{"formula": "clean (110) surface of copper", "case": "HfCl4 adsorbed on a full inhibitor layer of butanethiol (bound by BuSH → C4H9S* + ½ H2; 5.6 per nm²), less one molecule per cell,, surface cell area 1.08 nm²", "xc": "optB88-vdW//r2SCAN+rVV10", "remark": "not checked against measurements", "non-dissociative adsorption energy (negative if bound) [eV]": -0.63}
{"formula": "clean (10-10) surface of ruthenium", "case": "reaction Hf(NMe2)4 → Hf(NMe2)3* + NMe2* (Hf(NMe2)4 = tetrakis(dimethylamido)hafnium) at a full inhibitor layer of aniline (bound by aniline → C6H6N* + ½ H2; 3.3 per nm²), at a gas pressure of 10 Pa, in a 0.92 nm² simulation cell", "xc": "transition-state theory on r2SCAN+rVV10", "remark": "not checked against measurements; crowded by its periodic images; r2SCAN+rVV10's magnetism here may be an artefact; the inhibitors move aside, over an unknown barrier; the product can fall back, so it assumes a further step that takes 1 s; with estimated vibrations", "base-10 logarithm of the per-site net rate in s⁻¹ at 150 °C, assuming no competing reactions": -34.9, "base-10 logarithm of the per-site net rate in s⁻¹ at 250 °C, assuming no competing reactions": -32.1, "base-10 logarithm of the per-site net rate in s⁻¹ at 350 °C, assuming no competing reactions": -30.1}
{"formula": "amorphous HfO2 with 6.7 OH per nm²", "case": "trimethylgallium adsorbed on a full inhibitor layer of (dimethylamino)trimethylsilane (bound by SiMe3(NMe2) + H* → SiC3H9* + C2H7N; 2.5 per nm²), 1.19 nm² cell", "xc": "r2SCAN+rVV10", "remark": "not checked against measurements; one patch of a glass that a learned potential made", "non-dissociative adsorption energy (negative if bound) [eV]": -0.80}
{"formula": "clean (110) surface of tungsten", "case": "H2O adsorbed on a full inhibitor layer of 1,3-dimethylimidazol-2-ylidene (bound by IMe → C5H7N2* + ½ H2; 3.4 per nm²), surface cell area 1.48 nm²", "xc": "r2SCAN+rVV10", "closest-contact distance r_min from adsorbate H to surface H [Å]": 1.91, "net Bader charge on the adsorbed molecule [e]": -0.06}
{"formula": "amorphous SiO2 with a surface F density of 4.1 nm⁻²", "case": "reaction MoOCl4 → MoOCl4* (with its Mo=O added across a bond of the surface's Si, which opens), at a gas pressure of 10 Pa, in a 1.45 nm² simulation cell", "xc": "transition-state theory on optB88-vdW//r2SCAN+rVV10", "remark": "r2SCAN+rVV10 missed its lab check on sticking probabilities; a higher saddle may lie on the way; one patch of a glass that a learned potential made; the slab has a lower form; with estimated vibrations", "log k (base 10, k in s⁻¹) for the surface reaction from the adsorbed state at 250 °C": -1.0}
{"formula": "pristine TiN(100)", "case": "reaction W(CO)6 → W(CO)5* + CO* at a full inhibitor layer of aniline (bound by aniline → C6H6N* + ½ H2; 4.5 per nm²), surface cell area 1.78 nm²", "xc": "optB88-vdW//r2SCAN+rVV10", "remark": "not checked against measurements", "adsorbed-product state energy with respect to the isolated reactants [eV]": 0.80}